Calculated properties

TaTiN$_{2}$ (space group I4$_{1}$/amd), tantalum-site vanadium, ordered phase of the alloy
functional: PBEsol on r2SCAN geometries
remark: not checked against measurements
solution energy (against bulk V and bulk Ta): 0.21 eV

gas-phase ligand-exchange reaction VCl4 + SiH2Cl2 → VHCl3 + SiHCl3
functional: CCSD(T)//ωB97X-D3(BJ)
remark: not checked against measurements
reaction enthalpy at 298 K: 39.3 kJ/mol